First-principles data

| Compound | Space group | System | Functional | Remark | Result |
|---|---|---|---|---|---|
| rhombohedral Ga2Al5P4As3 | R3m | neutral Al-on-As antisite defect (site 1 of 3), 42-site supercell, all Δμ = 0 relative to the elemental phases | GAM | doubtful: it includes the strain energy of another functional's geometry | defect formation enthalpy ΔHf 4.10 eV |
| TiSi3C4 | Cm | (010) surface, 6.3 Å film | r2SCAN | - | ionisation energy 5.06 eV |